r2SCAN+rVV10 run on ZrO2 in the antipolar Pbca structure, dual-substituted on the cation sublattice with 6.25% Ga and 6.25% V, stress-free, one quasi-random Zr28Ga2V2O64 cell (remark: not checked against measurements) finished: shortest lattice parameter of the pseudocubic cell = 4.988 angstrom, intermediate pseudocubic lattice parameter = 5.057 angstrom, longest pseudocubic axis = 5.217 angstrom
r2SCAN+rVV10 run on Ba-doped antipolar orthorhombic Pbca HfO2 with 6.25% Ba on the cation sites and 3.12% charge-compensating O vacancies on the O sites, clamped to the polar phase's (001) plane at -2% biaxial strain, in its own lowest orientation, one quasi-random Hf30Ba2O62 cell (remark: not checked against measurements) finished: shortest lattice parameter of the pseudocubic cell = 4.913 angstrom, intermediate pseudocubic lattice parameter = 5.173 angstrom, longest pseudocubic axis = 5.276 angstrom
DFT-PBEsol run on antipolar orthorhombic (Pbca) HfO2 with La on 6.25% of the cation sites and compensating vacancies on 1.56% of the O sites, clamped to the polar phase's (111) plane at +2% biaxial strain, in its own lowest orientation, one quasi-random Hf30La2O63 cell (remark: not checked against measurements) finished: shortest lattice parameter of the pseudocubic cell = 5.091 angstrom, intermediate pseudocubic lattice parameter = 5.109 angstrom, longest pseudocubic axis = 5.282 angstrom
DFT-PBEsol run on P21/c monoclinic phase of HfO2 with Ba dopants on 3.12% of cation sites and Ta co-dopants on 6.25%, stress-free, one quasi-random Hf29Ta2BaO64 cell (remark: not checked against measurements) finished: shortest lattice parameter of the pseudocubic cell = 5.114 angstrom, intermediate pseudocubic lattice parameter = 5.194 angstrom, longest pseudocubic axis = 5.273 angstrom
DFT-r2SCAN run on Y-doped antipolar orthorhombic Pbca HfO2 with 12.5% Y on the cation sites and 3.12% charge-compensating O vacancies on the O sites, clamped to the polar phase's (001) plane at 0% biaxial strain, in its own lowest orientation, one quasi-random Hf28Y4O62 cell (remark: not checked against measurements) finished: shortest lattice parameter of the pseudocubic cell = 5.069 angstrom, intermediate pseudocubic lattice parameter = 5.116 angstrom, longest pseudocubic axis = 5.261 angstrom
DFT (LDA) run on tetragonal (P42/nmc) HfO2 with La on 6.25% of the cation sites and P on 6.25% of the cation sites, stress-free, one quasi-random Hf28La2P2O64 cell (remark: not checked against measurements; the tetragonal cell is distorted, and is tetragonal only on average) finished: shortest lattice parameter of the pseudocubic cell = 5.042 angstrom, intermediate pseudocubic lattice parameter = 5.065 angstrom, longest pseudocubic axis = 5.134 angstrom
DFT-r2SCAN run on tetragonal (P42/nmc) Hf0.5Zr0.5O2 with Sc on 6.25% of the cation sites and H on 3.12% of the anion sites, stress-free, one quasi-random Hf15Zr15Sc2O62H2 cell (remark: not checked against measurements) finished: shortest lattice parameter of the pseudocubic cell = 5.072 angstrom, intermediate pseudocubic lattice parameter = 5.072 angstrom, longest pseudocubic axis = 5.205 angstrom
r2SCAN+rVV10 run on Hf0.5Zr0.5O2 in the orthorhombic Pbcn structure, clamped to the polar phase's (011) plane at +2% biaxial strain, in its own lowest orientation, one quasi-random Hf16Zr16O64 cell (remark: not checked against measurements) finished: shortest lattice parameter of the pseudocubic cell = 4.862 angstrom, intermediate pseudocubic lattice parameter = 5.355 angstrom, longest pseudocubic axis = 5.613 angstrom
r2SCAN+rVV10 run on Y-doped antipolar orthorhombic Pbca Hf0.25Zr0.75O2 with 6.25% Y on the cation sites and 1.56% charge-compensating O vacancies on the O sites, stress-free, one quasi-random Zr23Hf7Y2O63 cell finished: shortest lattice parameter of the pseudocubic cell = 5.039 angstrom, intermediate pseudocubic lattice parameter = 5.103 angstrom, longest pseudocubic axis = 5.263 angstrom
DFT-PBEsol run on Na-doped m-ZrO2 (P21/c), 6.25 cat% Na, with 4.69% compensating O vacancies, stress-free, one quasi-random Zr30Na2O61 cell (remark: not checked against measurements) finished: shortest lattice parameter of the pseudocubic cell = 5.143 angstrom, intermediate pseudocubic lattice parameter = 5.202 angstrom, longest pseudocubic axis = 5.316 angstrom
r2SCAN+rVV10 run on t-phase HfO2 (P42/nmc) doped with 6.25% Y (cation-site basis) and 3.12% H (anion-site basis), stress-free, one quasi-random Hf30Y2O62H2 cell (remark: not checked against measurements) finished: shortest lattice parameter of the pseudocubic cell = 5.059 angstrom, intermediate pseudocubic lattice parameter = 5.069 angstrom, longest pseudocubic axis = 5.171 angstrom
DFT (LDA) run on monoclinic (P21/c) ZrO2 with Si on 3.12% of the cation sites and Ce on 3.12% of the cation sites, stress-free, one quasi-random Zr30SiCeO64 cell (remark: not checked against measurements) finished: shortest lattice parameter of the pseudocubic cell = 5.117 angstrom, intermediate pseudocubic lattice parameter = 5.150 angstrom, longest pseudocubic axis = 5.293 angstrom